First-principles data

Within harmonic transition-state theory on optB88-vdW//rev-vdW-DF2, the surface reaction CH2_ads → CH_ads + H_ads on single-crystal Ru(10-15) (remark: the same calculation in rev-vdW-DF2 missed its lab check on barriers) is found to have a log₁₀ of the forward rate constant kf (s⁻¹) at 200 °C of 10.5, a log₁₀ of the forward rate constant kf (s⁻¹) at 300 °C of 11.0, a log₁₀ of the forward rate constant kf (s⁻¹) at 400 °C of 11.3 and a lg(k_rev/s⁻¹) at 300 °C, site-normalised, unit coverages of 5.4.
Within B3LYP-D4/C-PCM with no outer waters, aqueous-phase [AsO2(HO2)(OH)]− (tetrahedral, singlet, ligand bound by 1 O, protonated at O; ligand, in any protonation state: peroxide) is found to have an oxygen–hydrogen bond length for the most positive hydrogen of 0.976 angstrom, a ZPE of 94.4 kJ/mol and a coordination number of arsenic of 4.
gaseous dmamp (name: 1-dimethylamino-2-methyl-2-propoxyl radical) was studied in ωB97X-D3(BJ), where its vibrational zero-point energy equals 5.367 eV.
TiN(111) with a full layer of O in place of the next N layer, with adsorbed Si2H6 (coverage 1.08 per nm², reacted: split into 2 × SiH3 (on O), 1 Si-Si bond opened) was studied in r2SCAN+rVV10 (remark: not checked against measurements; an idealized termination; other products may be lower), where its reactive adsorption energy relative to the gas-phase molecule (negative = exothermic) equals -1.67 eV.
Within DFT-HSE06, TeTl [I4/mcm, no. 140] (relaxed using the r2SCAN functional) (remark: without dispersion, so weakly bound layers or chains may lie too far apart) is found to have a specific Sharvin conductance, (001) plane of 0.217 ×10¹⁵ S/m², a specific Sharvin conductance, (100) plane of 0.0691 ×10¹⁵ S/m², a specific Sharvin conductance, (110) plane of 0.0703 ×10¹⁵ S/m², a specific Sharvin conductance, (101) plane of 0.200 ×10¹⁵ S/m² and a specific Sharvin conductance, (111) plane of 0.187 ×10¹⁵ S/m².
the neutral complex [TeCl(OH)3(H2O)2] in water (six-coordinate, distorted octahedral, singlet spin state) was studied in B3LYP-D4/C-PCM with no outer waters, where its oxygen–hydrogen bond length for the most positive hydrogen equals 0.971 angstrom, its ZPE equals 228.3 kJ/mol and its coordination number of tellurium equals 6.
Within DFT (LDA), cerium-doped Pca2_1 HfO2 (6.25% of cation sites) with the dopants filling neighbouring cation planes perpendicular to the polar c axis successively (zero stress, Hf30Ce2O64 supercell, homogeneous switching with the polar and spacer layers exchanging roles) (remark: the same calculation in r2SCAN+rVV10 missed its lab check; another path to the same state is lower; real films switch at far lower fields) is found to have an intrinsic coercive field from max. dE/dP along the path, forward switching of 20.1 MV/cm and an intrinsic coercive field for backward switching, from the steepest slope of the energy path of 20.4 MV/cm.
Within DFT-HSE06, Al on the Zn site in GaInO4Zn [R3m, no. 160] (ordered cell, defect charge +1) (remark: its small supercell probably lowers the symmetry) is found to have a smallest eigenvalue of the on-site force-constant matrix of Al of 18.8 eV/Å², an on-site force constant of Al along the intermediate principal axis of 24.3 eV/Å² and an on-site force constant of Al along the stiffest direction of 24.3 eV/Å².
Within optB88-vdW//PBE0-D3(BJ), the gas-phase reaction CH3NHCN → CH2NCN + H2 (remark: not checked against measurements) is found to have a ΔHr(T = 298 K) of 102.8 kJ/mol.
A Ga atom (bonded to 4 O; to 5 O without the defect; 2.36 Å from the defect) at an O vacancy (charge +2; the missing O was bonded to 1 In and 2 Ga; nearest metals Ga at 2.3 Å, Ga at 2.4 Å, In at 2.4 Å, Ga at 3.1 Å and Ga at 3.1 Å) in amorphous In-Ga oxide (In:Ga = 2:1) was studied in HSE06 on r2SCAN geometries (remark: such values missed their lab check; a learned potential made the glass; the structure isn't a minimum in HSE06; includes a lasting rearrangement of the glass), where its ⁷¹Ga quadrupole coupling constant (C_Q) equals 44.0 MHz.
RuO4 adsorbed on a full inhibitor layer of ethanol (bound by EtOH → C2H5O* + ½ H2; 4.7 per nm²), less one molecule per cell, on bare Cu(111) surface (1.48 nm² surface unit cell, gas-phase pressure of 10 Pa) was studied in transition-state theory on r2SCAN+rVV10 (remark: not checked against measurements; the inhibitors move aside, over an unknown barrier; with estimated vibrations), where its log₁₀ of the equilibrium fractional surface coverage of the undissociated molecule at 250 °C, reactions excluded equals 0.0.
Within transition-state theory on ωB97M-V//r2SCAN+rVV10, H2 adsorbed on amorphous Si3N4 with 4.3 NH2 and 4.3 NH per nm², carrying the product of Mo(C6H6)2 → Mo(C6H6)* + C6H6 (1.16 nm² surface unit cell, gas-phase pressure of 10 Pa) (remark: not checked against measurements; includes a rearrangement of the surface; one patch of a glass that a learned potential made; the adsorbed molecule has a nearly broken bond; the precursor's own reaction is doubtful; the slab has a lower form) is found to have a log₁₀ of the equilibrium fractional surface coverage of the undissociated molecule at 250 °C, reactions excluded of -9.0.
Within PBEsol + defect scattering theory, a vacant Si site in Pd2Si [P-62m, no. 189] (Si site, Wyckoff 2c) (remark: not checked against measurements; the crystal distorts easily, so it may depend on the cell; a host atom left its site as it relaxed; may depend on the cell's size) is found to have a direction-averaged residual resistivity per atomic percent in the dilute limit of 51.7 μΩ cm per at.%.
Mo(CO)2(NO)* dissociation into Mo(CO)(NO)* and CO* on Mo(111) was studied in optB88-vdW//rev-vdW-DF2 (remark: this method puts whole depositions too far uphill), where its energy change of the surface reaction, each species adsorbed on its own equals -0.11 eV.
electron-attachment-induced fragmentation of gaseous Al(CF3) into CF3⁻ and a neutral aluminum atom was studied in PBE0-D3(BJ)//ωB97X-D3(BJ) (remark: not checked against measurements), where its 0 K thermochemical limit for the reaction equals 1.35 eV.
Within HSE06 on r2SCAN geometries, an O atom (bonded to 1 In and 3 Zn; 2.98 Å from the defect) at interstitial H (charge -1; as a hydroxyl; nearest metals In at 2.4 Å, Zn at 2.5 Å, Zn at 2.6 Å, Zn at 2.8 Å and Zn at 2.9 Å) in amorphous indium-zinc oxide (1:3 In:Zn) (remark: such values missed their lab check; a learned potential made the glass; it may ionize in a larger cell; metals trap two of the electrons, and in HSE06 such forms are almost never as stable as charge +1; includes a lasting rearrangement of the glass) is found to have an electric quadrupole coupling constant C_Q of the O-17 nucleus of 3.33 MHz.
Within DD-RSH-CAM, Ru in an interstitial position in CaF2 [Fm-3m, no. 225] is found to have a Ru–F nearest-neighbour bond length for charge +4 of 1.98 angstrom, a Ru–F nearest-neighbour bond length for charge +3 of 1.99 angstrom, a Ru–F nearest-neighbour bond length for charge +2 of 2.05 angstrom, a Ru–F nearest-neighbour bond length for charge +1 of 2.35 angstrom, a Ru–F nearest-neighbour bond length for charge 0 of 2.41 angstrom and a Ru–F nearest-neighbour bond length for charge -1 of 2.47 angstrom.
Within r2SCAN on HSE06 geometries, Ca in an interstitial position in diamond cubic Si [Fd-3m, no. 227] (charge +1, spin 1/2, about C3v symmetry, nucleus: Si with 4 Si at 2.35 to 2.36 Å, 8.07 Å from the atom with the most spin, mean of 6 alike) (remark: probably depends on the cell's size) is found to have a Voronoi spin population of the atom of 0.004 electrons.
an isolated neutral Li–Hg atom pair (lowest state found, E(AB) − E(A) − E(B)) was studied in scalar-relativistic LDA (remark: not checked against measurements), where its pair interaction energy at an interatomic distance of 2.6 Å equals -0.314 eV.
Within r2SCAN+rVV10, a surface O atom (bonded to 3 Zr, and to Hf of the adsorbate; 0.3 Å below the adsorbate-free surface's top heavy atom) beside intact adsorbed HfCp(NMe2)3 on pristine monoclinic ZrO2(-111) (surface concentration Γ = 0.75 nm⁻²) is found to have a length of the shortest oxygen–zirconium bond of 2.25 angstrom, a length of the longest oxygen–zirconium bond of 2.32 angstrom and a substrate–adsorbate bond distance d(O–Hf) of 2.40 angstrom.
the gas-phase reaction cod → cyclo[CH2CHCHCH2CHCHCHCH] + H2 (cod: 1,5-cyclooctadiene) was studied in transition-state theory on CCSD(T)//PBE0-D3(BJ) with Lindemann falloff (remark: the same calculation in ωB97M-V missed its lab check on main-group rates), where its log10 k (s⁻¹) at 300 °C in 100 Pa N2 equals -12.7.
a single F adatom on Ni(111) was studied in RPBE, where its closest Ni separation at the diffusion saddle point (lowest-barrier hop) equals 2.02 angstrom, its perpendicular height at the transition state for the most favourable hop, referenced to the clean surface's highest atom equals 1.60 angstrom, its Bader charge at the saddle point of the lowest-barrier hop equals -0.67 e and its absolute value of the Hirshfeld-projected spin moment on the adatom, easiest-hop TS equals 0.07 μ_B.
F on the O site in α-Al2O3 [R-3c, no. 167] (charge state -1, off-site F (interstitial–vacancy-like), free-carrier scattering neglected, defect concentration 1×10²⁰ cm⁻³) was studied in HSE06 (partly with r2SCAN force constants) + T-matrix and Boltzmann transport (remark: the same calculation in r2SCAN missed its lab check on dopants that give free carriers), where its mean phonon-defect scattering rate τ⁻¹ at 2 THz from the mass perturbation VM alone equals 0.00087 ns⁻¹, its mean phonon-defect scattering rate τ⁻¹ at 3 THz from the mass perturbation VM alone equals 0.0045 ns⁻¹, its mean phonon-defect scattering rate τ⁻¹ at 4 THz from the mass perturbation VM alone equals 0.014 ns⁻¹, its mean phonon-defect scattering rate τ⁻¹ at 6 THz from the mass perturbation VM alone equals 0.082 ns⁻¹, its mean phonon-defect scattering rate τ⁻¹ at 8 THz from the mass perturbation VM alone equals 0.21 ns⁻¹ and its mean phonon-defect scattering rate τ⁻¹ at 12 THz from the mass perturbation VM alone equals 5.6 ns⁻¹.
The band of the bend of CH bonded to three C (2 modes per cell) at the reacting site before the step C-H* + HfCl4 → C-HfCl3* + HCl on diamond(111), with one H on each top C atom (0.9 nm² cell) was studied in DFT-PBEsol (remark: not checked against measurements), where its per-cell infrared absorption intensity for light polarized normal to the surface equals 0.0 km/mol.